We ran HSE06 on BaCuScTe3 in Cmcm and found that its calculated minimum direct band gap is 1.27 eV and its calculated E_g (with SOC) is 0.61 eV.
When the (10-11) surface of Ba3Pd2 in R-3 is calculated with r²SCAN, the work function φ is 2.43 eV.
We ran r²SCAN on tetragonal BaLaHf₂N₄ in P4/nmm, tetragonal and found that its theoretical density is 8.33 g/cm³, its energy above the lowest-energy combination of other phases is 70 meV/atom, its cohesive energy (E_coh) is 6.34 eV atom⁻¹ and its density of states at the Fermi level is 0.16 per eV per atom.
We ran r²SCAN on monoclinic Dy(IO₃)₃ in P2₁/c, monoclinic and found that its bulk modulus B is 29 GPa.
When triclinic CdSc₂₂TcSe₂₄S₂₄ in P1, triclinic is calculated with r²SCAN (remark: the magnetic order is undecided), the magnetic moment is 0.04 μ_B/atom.
We ran r²SCAN on hexagonal MgTaAs₂ (101̄1) in P6₃/mmc, hexagonal and found that its surface formation energy is 1.08 J m-2.
We ran r²SCAN on orthorhombic Nd₂NiIn (010) in Cmcm, orthorhombic and found that its N₂ adsorption energy ΔE_ads in the molecular state from r2SCAN is -2.18 eV.
When monoclinic Ni₃(Se₂O₇)(SeO₄)₂ in C2/m, monoclinic is calculated with r²SCAN+U+rVV10, the average volume per atom is 12.5 Å3/atom.